HSE06 on r2SCAN+rVV10 geometries run on polar orthorhombic (Pca21) Hf0.5Zr0.5O2 with La on 6.25% of the cation sites and compensating vacancies on 1.56% of the O sites, epitaxial constraint: polar phase (001), biaxial strain -2%, orientation of lowest energy for this phase, 1 SQS, Hf15Zr15La2O63 (remark: not checked against measurements) finished: calculated VBM–CBM gap (counting any defect levels) = 5.09 eV
HSE06 on r2SCAN+rVV10 geometries run on erbium-doped wurtzite GaN (50% of cation sites), stress-free, single Ga24Er24N48 special quasirandom structure, collective polarization reversal through the hexagonal-BN-like intermediate (remark: 4f levels left out) finished: calculated VBM–CBM gap (at the transition state) = 2.14 eV